{"compound": "Ti2VSn", "space_group": "Cmcm", "method": "r2SCAN", "density ρ [g/cm^3]": 6.502, "avg. NN distance rNN [Å]": 2.703, "length of lattice vector a [Å]": 6.129, "b [Å]": 9.584, "lattice parameter c [Å]": 4.615, "avg. NN distance at the V site (14 neighbors) [Å]": 2.970}
{"compound": "C11H7AuIN", "space_group": "P-1", "system": "at 4 GPa", "method": "LDA", "theoretical smallest valence-to-conduction band gap at the same k-point [eV]": 2.040}
{"compound": "LuIn3C3", "space_group": "P63/mmc", "method": "PBEsol", "remark": "doubtful: the gap is so narrow that the bands may be inverted", "directional harmonic mean hole mass ⟨1/mh*⟩⁻¹ [m₀]": 0.131}
{"compound": "KBiN2", "space_group": "Fd-3m", "method": "TASK", "spectral reflectance at 589 nm [%]": 19.00, "refractive index at 589 nm": 1.290, "k at 589 nm": 1.061, "refractive index at 193 nm": 1.552, "k at 193 nm": 0.649}
{"compound": "Lu4AlSiNO8", "space_group": "P21/c", "method": "HSE06", "bulk modulus B [GPa]": 153}
{"compound": "Ba2CN2H2", "space_group": "P-3m1", "method": "B1WC", "theoretical band gap [eV]": 3.97}
{"compound": "Pb2SnNb3O9", "space_group": "Cmmm", "method": "MACE-MPA-0 (machine-learned potential)", "G_VRH [GPa]": 46.12, "Young's modulus (Voigt–Reuss–Hill average) [GPa]": 127.6, "Hill-averaged Poisson ratio": 0.384, "polycrystalline longitudinal sound velocity [km/s]": 5.670, "S-wave velocity of the polycrystalline material [km/s]": 2.465, "Debye characteristic temperature from elastic data [K]": 344.4}
{"compound": "Ca2Ni3CuSiGe", "space_group": "P3m1", "method": "PBEsol", "formation energy from the elements [eV per atom]": -0.46}